Simulation summary

With r²SCAN+rVV10, we obtain for PCl3 adsorbed on OH-terminated amorphous SiO<sub>2</sub> (4.1 OH nm⁻²) (1.45 nm² cell) (remark: one patch of a glass that a learned potential made; the slab has a lower form) a change in the surface-normal dipole moment per cell on adsorption, positive if its positive end is on the vacuum side of 0.04 e Å, a zero-point energy correction to the adsorption energy of 0.01 eV and a harmonic entropy change of adsorption, ΔS<sub>ads</sub>(250 °C, 1 bar) of -150 J/(mol K).